Calculations on interstitial H near the interface of Al2O3 on Ge(001) (6.8 Å into the Ge from interface 2, the lower (001) face of Ge against Al2O3, bonded to 2 Ge at charge +1, bonded to 1 Ge at charge -1) with HSE06 (remark: one site in one model; this method missed its lab check) yield an A_iso(73Ge) of the atom with the highest spin population, q = 0 of -86.5 MHz. Calculations on a Ge vacancy near the HfO₂/Ge(001) interface (in Ge, 4.7 Å from interface 1 (upper Ge(001) face in contact with HfO₂), site coordinated by 4 Ge) with HSE06 (remark: one site in one model; this method missed its lab check) yield an A_iso(73Ge) of the atom with the highest spin population, q = -1 of -202.4 MHz. With HSE06, we obtain for interstitial H near the interface of SiO2 on Si0.75Ge0.25(110) strained to Si (9.4 Å into the Si0.75Ge0.25 from interface 2, bonded to 1 Ge + 1 Si at charge +1, bonded to 1 Si at charge -1) (remark: one site in one model; this method missed its lab check) an A_iso(73Ge) of the atom with the highest spin population, q = 0 of -49.0 MHz.